Simulation summary

CSi3 [P2/m] by PBE => average distance between C and its 4 nearest neighbours 1.910 Å
Sn3SiGe2C2 [Cmm2] by PBE => average distance between C and its 4 nearest neighbours 2.189 Å
SiC3 [Fmm2] by LDA => average distance between C and its 4 nearest neighbours 1.684 Å
Pb2Si2Ge3C [Fmm2] by PBEsol => average distance between C and its 4 nearest neighbours 2.124 Å